{"compound": "monoclinic KCo5Se8", "space_group": "C2/m", "method": "DFT-r2SCAN", "average atomic basin volume of potassium from Bader analysis [Å³]": 21.5, "average atomic basin volume of cobalt from Bader analysis [Å³]": 10.3, "average atomic basin volume of selenium from Bader analysis [Å³]": 23.8}
{"compound": "tetragonal CaLa2Pd4Ge3", "space_group": "P-4m2", "method": "DFT-r2SCAN", "average atomic basin volume of calcium from Bader analysis [Å³]": 12.9, "average atomic basin volume of lanthanum from Bader analysis [Å³]": 22.8, "average atomic basin volume of palladium from Bader analysis [Å³]": 22.1, "average atomic basin volume of germanium from Bader analysis [Å³]": 20.3}
{"compound": "cubic FeNiRhCu", "space_group": "F-43m", "method": "DFT-r2SCAN", "average atomic basin volume of iron from Bader analysis [Å³]": 10.3, "average atomic basin volume of nickel from Bader analysis [Å³]": 11.7, "average atomic basin volume of rhodium from Bader analysis [Å³]": 15.8, "average atomic basin volume of copper from Bader analysis [Å³]": 10.8}
{"compound": "orthorhombic BaSn4Bi", "space_group": "Immm", "method": "DFT-r2SCAN", "average atomic basin volume of barium from Bader analysis [Å³]": 28.9, "average atomic basin volume of tin from Bader analysis [Å³]": 32.5, "average atomic basin volume of bismuth from Bader analysis [Å³]": 32.8}
{"compound": "tetragonal Hf2FeRu", "space_group": "P4/mmm", "method": "DFT-r2SCAN", "average atomic basin volume of hafnium from Bader analysis [Å³]": 13.4, "average atomic basin volume of iron from Bader analysis [Å³]": 17.1, "average atomic basin volume of ruthenium from Bader analysis [Å³]": 20.9}
{"compound": "BaNp(PO4)2", "space_group": "C2/c", "method": "r2SCAN+U", "average atomic basin volume of barium from Bader analysis [Å³]": 24.0, "average atomic basin volume of neptunium from Bader analysis [Å³]": 15.5, "average atomic basin volume of phosphorus from Bader analysis [Å³]": 2.7, "average atomic basin volume of oxygen from Bader analysis [Å³]": 14.1}
{"compound": "orthorhombic Sc2Ni4Al3", "space_group": "Cmce", "method": "DFT-r2SCAN", "average atomic basin volume of scandium from Bader analysis [Å³]": 11.1, "average atomic basin volume of nickel from Bader analysis [Å³]": 20.5, "average atomic basin volume of aluminum from Bader analysis [Å³]": 8.3}
{"compound": "AgGa", "space_group": "P-6m2", "method": "DFT-r2SCAN", "average atomic basin volume of silver from Bader analysis [Å³]": 17.7, "average atomic basin volume of gallium from Bader analysis [Å³]": 16.2}
{"compound": "monoclinic C6H11BrO2", "space_group": "P21/c", "method": "r2SCAN+rVV10", "average atomic basin volume of carbon from Bader analysis [Å³]": 7.9, "average atomic basin volume of hydrogen from Bader analysis [Å³]": 6.1, "average atomic basin volume of oxygen from Bader analysis [Å³]": 17.0, "average atomic basin volume of bromine from Bader analysis [Å³]": 33.4}
{"compound": "tetragonal MoFe4Pt5", "space_group": "P4/mmm", "method": "DFT-r2SCAN", "average atomic basin volume of molybdenum from Bader analysis [Å³]": 12.8, "average atomic basin volume of iron from Bader analysis [Å³]": 10.2, "average atomic basin volume of platinum from Bader analysis [Å³]": 17.6}
{"compound": "orthorhombic Mg14ZrCu", "space_group": "Amm2", "method": "DFT-r2SCAN", "average atomic basin volume of magnesium from Bader analysis [Å³]": 16.2, "average atomic basin volume of zirconium from Bader analysis [Å³]": 61.3, "average atomic basin volume of copper from Bader analysis [Å³]": 46.9}
{"compound": "triclinic K2Se5S4", "space_group": "P1", "method": "r2SCAN+rVV10", "average atomic basin volume of potassium from Bader analysis [Å³]": 22.1, "average atomic basin volume of selenium from Bader analysis [Å³]": 32.5, "average atomic basin volume of sulfur from Bader analysis [Å³]": 27.6}
{"compound": "orthorhombic Sc2Cu3Al5", "space_group": "Cmc21", "method": "DFT-r2SCAN", "average atomic basin volume of scandium from Bader analysis [Å³]": 11.5, "average atomic basin volume of copper from Bader analysis [Å³]": 25.1, "average atomic basin volume of aluminum from Bader analysis [Å³]": 11.9}
{"compound": "monoclinic Rh3Pt7", "space_group": "C2/m", "method": "DFT-r2SCAN", "average atomic basin volume of rhodium from Bader analysis [Å³]": 13.4, "average atomic basin volume of platinum from Bader analysis [Å³]": 15.6}
{"compound": "Pd3PtSb", "space_group": "C2/m", "method": "DFT-r2SCAN", "average atomic basin volume of palladium from Bader analysis [Å³]": 15.8, "average atomic basin volume of platinum from Bader analysis [Å³]": 18.1, "average atomic basin volume of antimony from Bader analysis [Å³]": 16.6}
{"compound": "triclinic InCSO3F3", "space_group": "P-1", "method": "r2SCAN+rVV10", "average atomic basin volume of indium from Bader analysis [Å³]": 32.4, "average atomic basin volume of carbon from Bader analysis [Å³]": 3.3, "average atomic basin volume of sulfur from Bader analysis [Å³]": 4.8, "average atomic basin volume of oxygen from Bader analysis [Å³]": 16.7, "average atomic basin volume of fluorine from Bader analysis [Å³]": 15.8}
{"compound": "cubic Ca3Fe4Ge4", "space_group": "I-43m", "method": "DFT-r2SCAN", "average atomic basin volume of calcium from Bader analysis [Å³]": 14.5, "average atomic basin volume of iron from Bader analysis [Å³]": 14.1, "average atomic basin volume of germanium from Bader analysis [Å³]": 27.2}
{"compound": "Tl3Ca2USe6", "space_group": "C2/m", "method": "r2SCAN+rVV10", "average atomic basin volume of thallium from Bader analysis [Å³]": 30.7, "average atomic basin volume of calcium from Bader analysis [Å³]": 14.0, "average atomic basin volume of uranium from Bader analysis [Å³]": 19.7, "average atomic basin volume of selenium from Bader analysis [Å³]": 34.4}
{"compound": "monoclinic Li5AlSi2O8", "space_group": "C2", "method": "DFT-r2SCAN", "average atomic basin volume of lithium from Bader analysis [Å³]": 3.1, "average atomic basin volume of aluminum from Bader analysis [Å³]": 3.5, "average atomic basin volume of silicon from Bader analysis [Å³]": 2.8, "average atomic basin volume of oxygen from Bader analysis [Å³]": 17.2}
{"compound": "rhombohedral Ca3Pt7B2", "space_group": "R-3m", "method": "DFT-r2SCAN", "average atomic basin volume of calcium from Bader analysis [Å³]": 12.9, "average atomic basin volume of platinum from Bader analysis [Å³]": 20.9, "average atomic basin volume of boron from Bader analysis [Å³]": 6.3}
{"compound": "orthorhombic AgZnGa2", "space_group": "Pmna", "method": "DFT-r2SCAN", "average atomic basin volume of silver from Bader analysis [Å³]": 19.3, "average atomic basin volume of zinc from Bader analysis [Å³]": 15.1, "average atomic basin volume of gallium from Bader analysis [Å³]": 17.0}
{"compound": "Ca2Co(BO3)2", "space_group": "C2/m", "method": "r2SCAN+U", "average atomic basin volume of calcium from Bader analysis [Å³]": 11.4, "average atomic basin volume of cobalt from Bader analysis [Å³]": 9.0, "average atomic basin volume of boron from Bader analysis [Å³]": 1.5, "average atomic basin volume of oxygen from Bader analysis [Å³]": 13.3}
{"compound": "NaBi3O2(AsO4)2", "space_group": "P1", "method": "DFT-r2SCAN", "average atomic basin volume of sodium from Bader analysis [Å³]": 8.7, "average atomic basin volume of bismuth from Bader analysis [Å³]": 19.2, "average atomic basin volume of arsenic from Bader analysis [Å³]": 7.9, "average atomic basin volume of oxygen from Bader analysis [Å³]": 15.4}
{"compound": "tetragonal ScZrRuAg", "space_group": "P4mm", "method": "DFT-r2SCAN", "average atomic basin volume of scandium from Bader analysis [Å³]": 11.1, "average atomic basin volume of zirconium from Bader analysis [Å³]": 14.6, "average atomic basin volume of ruthenium from Bader analysis [Å³]": 23.9, "average atomic basin volume of silver from Bader analysis [Å³]": 24.6}